According to PBE, Fe2Co2PtNi in P4mm (+3.6% biaxial strain in the (001) plane) has a net magnetic moment of 1.65 μB per atom.